Calculated properties

When HfCdCu2Se2Te2 (space group Fmm2, No. 42) (+1% biaxial strain in the (001) plane, other dimensions held) is calculated with DFT-r2SCAN (remark: doubtful), the ε∞ (isotropic average) is 8.930 and the n∞ (orientational average) is 2.988.

When α-silver aluminate is calculated with RPA@r2SCAN, the formation energy is -2.22 eV/atom.

We ran DFT-r2SCAN on SrNa2SbF (space group P4/mmm, No. 123) and found that its formation energy is -1.78 eV/atom.

We ran DFT-r2SCAN on Cs3Bi3Te2SSe3 (space group Cm) and found that its lattice parameter a is 7.646 angstrom, its lattice parameter b is 13.29 angstrom, its lattice parameter c is 8.928 angstrom, its calculated density is 5.932 g/cc, its mean NN distance is 3.083 angstrom and its interaxial angle β in the conventional cell is 107.0 deg.

We ran DFT-r2SCAN on NiYGe (space group P63/mmc, No. 194) (remark: doubtful: it relaxed to a cell whose proportions differ from the given one's by over 8%) and found that its mean atomic volume is 18.7 A^3/atom.

When AgRbS (space group P-6m2, No. 187) is calculated with SCAN+rVV10, the electron effective mass is 0.13 m_e.

When Sc4CuRuAg4 (space group Cmmm) is calculated with PET-OMat-S (machine-learned potential), the bulk modulus K is 93 GPa.

When CdY4Se7 (space group Cm) (on the lattice of MgY4Se7) is calculated with revPBE0, the computed E_gap is 2.15 eV.

When Ta5Nb (space group Cmmm) is calculated with PET-OMat-S (machine-learned potential), the formation energy is 0.00 eV/atom.

We ran DFT (LDA) on Ag2RuZr (space group I4/mmm, No. 139) and found that its wavenumber of the lowest-lying optical phonon at the Brillouin zone centre (negative if imaginary) is 129.5 cm^-1.

We ran HSE12 on Al3NPAs (space group P3m1, No. 156) and found that its electron effective mass is 0.19 m_e.

We ran DFT (LDA) on K2Cs2H3Br (space group Pmmm, No. 47) (remark: doubtful: the cell and its end members may not have kept one structure) and found that its energy of mixing ΔE_mix (reference states: Cs4H3Br and K4H3Br, both in space group Pmmm) is 40.04 meV per atom.

We ran B3LYP on ZnAg2GeTe2Se2 (space group P1, No. 1) and found that its computed lowest direct band-gap energy E_dir is 1.284 eV.

We ran MS-B86bl on NiSr2O2F2 (space group I4/mmm, No. 139) (remark: doubtful: it includes the strain energy of another functional's geometry) and found that its formation energy is -2.54 eV/atom.

When unstrained Cu3Pt (disordered fcc (A1), Fm-3m) is measured, the band gap is 0 eV (metallic, no gap). When Cu3Pt (space group Cmmm, No. 65) (on the lattice of PtPd3) is calculated with HISS, the computed E_gap is 0.00 eV.

When IrTi (space group Cmmm, No. 65) (-1.5% biaxial strain in the (001) plane) is calculated with DFT-PBEsol, the wavenumber of the lowest-lying optical phonon at the Brillouin zone centre (negative if imaginary) is 105.8 cm^-1.